DFT results

Compound	Functional	Remark	Result
P63/mcm Zr5Ge3(10-10) on Fm-3m Co2MnGe(110)	r2SCAN+rVV10	-	work per unit area to separate the interface into two free surfaces 3.64 J/m2; shortest interatomic distance across the interface 2.48 Å; V_CPD -1.14 eV
film of Nb₃B₄ (001) (Immm) on TiC (100) (Fm-3m)	r2SCAN+rVV10	-	work per unit area to separate the interface into two free surfaces 3.51 J/m2; shortest interatomic distance across the interface 1.68 Å; V_CPD -0.54 eV
film of Fe (111) (Im-3m) on CaF₂ (111) (Fm-3m)	r2SCAN+rVV10	-	shortest interatomic distance across the interface 2.04 Å; interface dipole potential 0.76 eV
film of YAlO₃ (001) (Pnma) on Au₂O₃ (010) (Fdd2)	r2SCAN+rVV10 with HSE06 band edges	-	valence band offset Ev(film) − Ev(substrate) -0.21 eV; conduction band offset Ec(film) − Ec(substrate) 4.65 eV
film of CuS₂ (100) (Pa-3) on PbS (100) (Fm-3m)	r2SCAN+rVV10	this method failed a lab check: work of separation	work per unit area to separate the interface into two free surfaces 0.53 J/m2
film of Rh (111) (Fm-3m) on SrCaGe (001) (Pnma)	r2SCAN+rVV10	this method failed a lab check: work of separation	work per unit area to separate the interface into two free surfaces 2.56 J/m2
amorphous SiO₂/largely crystalline HfO₂ with a mixed oxide layer of 75% Po and 25% Ga	r2SCAN with HSE06's opening	a learned potential made the glass	theoretical slab bandgap 3.669 eV
junction between KTaO₃ and YAl₀.₂₅In₀.₇₅O₃ on SrTiO₃(001)	a dielectric-dependent hybrid + SOC	this method failed a lab check: barrier for electrons	conduction band offset Ec(second layer) − Ec(first layer) 1.913 eV
film of InGa₃N₄ (010) (Cm) [wurtzite (11-20)] on AlGa₃N₄ (010) (Cm) [wurtzite (11-20)]	r2SCAN+rVV10	-	work per unit area to separate the interface into two free surfaces 4.41 J/m2; shortest interatomic distance across the interface 1.85 Å; interface dipole potential -0.19 eV
junction between InAs and In₀.₈₁₂₅Al₀.₁₈₇₅As₀.₇₅P₀.₂₅ on InAs(001)	HSE06 + SOC	-	conduction band offset Ec(second layer) − Ec(first layer) 0.346 eV; valence band offset Ev(first layer) − Ev(second layer) 0.105 eV; theoretical band gap of the first layer 0.300 eV; theoretical band gap of the second layer 0.751 eV
film of ThRh₃ (100) (Pm-3m) on ZrO₂ (001) (P4₂/nmc)	r2SCAN+rVV10	-	shortest interatomic distance across the interface 2.04 Å; interface dipole potential -0.02 eV
film of Ho (10-10) (P6₃/mmc) on In₂S₃ (001) (I4₁/amd)	r2SCAN+rVV10	-	shortest interatomic distance across the interface 2.57 Å; interface dipole potential -1.52 eV